Computed values

Crystal, Symmetry, System, Theory, Remark, Result
MgS2, #166, -, PBEsol, doubtful, one-third of the trace of the high-frequency dielectric tensor 6.274; polarization-averaged long-wavelength refractive index 2.505
Zr5TaC4, #156, 1.5 GPa, PET-OMAD-S (machine-learned potential), -, volume 15.0 Å^3/atom
In2GaSe3, #12, -, PET-OMat-S+D3(BJ) (machine-learned potential), -, volume 25.5 Å^3/atom
NaLiNb2O6, #146, under biaxial strain of +1.5% in the (11-20) plane, PET-OMat-S (machine-learned potential), -, E_strain 2.010 meV per atom; mean in-plane stress (negative in compression) 1.620 GPa
In3Al2NSb4, R3m, -, PET-OMat-S (machine-learned potential), -, C44 18.77 GPa
Zr3Si3N8, C2, at 8 GPa, PET-OMAD-S+D3(BJ) (machine-learned potential), -, volume 11.0 Å^3/atom
Y4GaAlAs6, #156, -, r2SCAN, -, E_form -0.96 eV/atom
FePtNi2, P2/m, +2.25% biaxial strain in the (010) plane, PBEsol, -, volume 12.2 Å^3/atom